Computed values

Ba<sub>2</sub>HfS<sub>4</sub>(001)/CaO(100) junction / r2SCAN+rVV10 with HSE06 band edges / valence-band edge of Ba<sub>2</sub>HfS<sub>4</sub> above that of CaO 1.01 eV / conduction-band edge of Ba<sub>2</sub>HfS<sub>4</sub> above that of CaO -2.68 eV